ordered Ga0.5Al0.5N [P3m1], -1% uniaxial deformation along [0001]; PBE+D3(BJ); hole effective mass (harmonic mean over directions) 0.576 m₀
BaSrTi2O6 [P4mm], +1.6% uniaxial strain along [110], other dimensions held; DFT-PBEsol (remark: doubtful); hole effective mass (harmonic mean over directions) 1.173 m₀
ordered CdSe0.75Te0.25 [Cm], under +3.38% shear between [010] and [100]; DFT-PBEsol (remark: doubtful: the gap is so narrow that the bands may be inverted); hole effective mass (harmonic mean over directions) 0.096 m₀
ordered Si0.5Ge0.5 [Pmm2], -1.5% equibiaxial strain in (001); DFT-PBE (remark: doubtful: the gap is so narrow that the bands may be inverted); hole effective mass (harmonic mean over directions) 0.138 m₀
CdZn2Te3 [P63mc]; DFT-PBEsol; hole effective mass (harmonic mean over directions) 0.207 m₀
AsSb3STe5 [R3m]; LAK (remark: doubtful: the gap is so narrow that the bands may be inverted); hole effective mass (harmonic mean over directions) 0.059 m₀
SrSc2ZrO6 [R32]; DFT-r2SCAN; hole effective mass (harmonic mean over directions) 0.900 m₀
TiSiC2 [Cm], +2.4% equibiaxial strain in (001); DFT-PBE; hole effective mass (harmonic mean over directions) 0.986 m₀; E_strain 13.85 meV atom⁻¹; direction-averaged in-plane stress σ_ip (positive for tension) 7.649 GPa
HfSiC2 [P3m1]; DFT-PBEsol; hole effective mass (harmonic mean over directions) 1.046 m₀
MgZnPI [P3m1], at 2 GPa; PBE+D3; hole effective mass (harmonic mean over directions) 0.535 m₀
moissanite-6H (silicon carbide), +0.5% equibiaxial strain in (0001); GFN1-xTB (tight binding); hole effective mass (harmonic mean over directions) 0.886 m₀; E_strain 0.858 meV atom⁻¹; direction-averaged in-plane stress σ_ip (positive for tension) 2.418 GPa; vs experiment: unstrained SiC (6H, P63mc): hole mass = 1 m_e (single overall value)
ordered Na0.25Cs0.75Br0.25I0.25Cl0.5 [P4/mmm]; DFT-PBEsol (remark: doubtful); hole effective mass (harmonic mean over directions) 1.068 m₀
GeBi2Te4 [R-3m], 1.5 GPa; DFT-PBE; hole effective mass (harmonic mean over directions) 0.052 m₀
Sn4S5Se3 [Cm]; DFT-PBEsol; hole effective mass (harmonic mean over directions) 0.919 m₀
chalcopyrite ZnGeP2 [I-42d]; DFT-PBE; hole effective mass (harmonic mean over directions) 0.176 m₀; vs experiment: hole mass = 0.5 m_e (260 to 430 K, transport)
KTlAl2F8 [Cmmm], (001) plane strained biaxially by +2%, remaining dimensions unchanged; DFT-PBEsol; hole effective mass (harmonic mean over directions) 1.408 m₀; E_strain 3.111 meV atom⁻¹; direction-averaged in-plane stress σ_ip (positive for tension) 2.372 GPa
Ca2MgH4P2O10 [P-1], +1% equibiaxial strain in (001); vdW-DF-C09; hole effective mass (harmonic mean over directions) 2.977 m₀
ordered KBeAs0.5Sb0.5 [P-6m2]; SCAN; hole effective mass (harmonic mean over directions) 0.313 m₀
ordered Ge0.5Si0.5OS [C2], under +0.75% shear between [010] and [100]; DFT-PBEsol (remark: doubtful); hole effective mass (harmonic mean over directions) 2.092 m₀
Na2CuClBr2 [P3m1]; DFT-PBE; hole effective mass (harmonic mean over directions) 2.245 m₀
Ba2ZrTiO6 [P4/mmm], -1.5% biaxial strain in the (110) plane; DFT-PBE (remark: doubtful); hole effective mass (harmonic mean over directions) 1.284 m₀
BaSrZrPbO6 [Pmmm]; rVV10+U (remark: doubtful); hole effective mass (harmonic mean over directions) 1.223 m₀
Ga2B3P5 [Imm2], [001] axis strained by +2.4%, remaining dimensions unchanged; DFT-PBEsol (remark: doubtful: the gap is so narrow that the bands may be inverted); hole effective mass (harmonic mean over directions) 0.301 m₀
MgZn2O3 [Cmc21], +1.5% shear strain between [010] and [100]; LDA+U; hole effective mass (harmonic mean over directions) 0.893 m₀
ordered Mo0.25W0.75Te2 [Imm2], -2.25% uniaxial deformation along [001]; DFT-r2SCAN; hole effective mass (harmonic mean over directions) 0.536 m₀
cubic CsTlCl3 [Fm-3m], +1.5% uniaxial strain along [111]; DFT (LDA); hole effective mass (harmonic mean over directions) 0.475 m₀; E_strain 0.143 meV atom⁻¹; uniaxial stress (tension positive) 0.081 GPa
ZnSnO3 [R3c], -1.2% biaxial strain in the (0001) plane; rev-vdW-DF2 (remark: doubtful); hole effective mass (harmonic mean over directions) 2.293 m₀
MoSeTe [P-6m2]; DFT-PBE; hole effective mass (harmonic mean over directions) 0.776 m₀
NaSbF6 (sodium hexafluoroantimonate(V)) [Fm-3m], -0.8% uniaxial deformation along [110]; DFT-r2SCAN (remark: doubtful); hole effective mass (harmonic mean over directions) 5.378 m₀
YLuSi2O7 [C2/m], -1.5% equibiaxial strain in (100); DFT-r2SCAN; hole effective mass (harmonic mean over directions) 2.895 m₀; E_strain 4.431 meV atom⁻¹; direction-averaged in-plane stress σ_ip (positive for tension) -3.430 GPa
ordered Sn0.25Si0.75C [P-43m], (111) plane strained biaxially by +1%, remaining dimensions unchanged; mBJ+SOC; hole effective mass (harmonic mean over directions) 0.689 m₀
InGaS3 [Cm]; DFT-PBE; hole effective mass (harmonic mean over directions) 0.905 m₀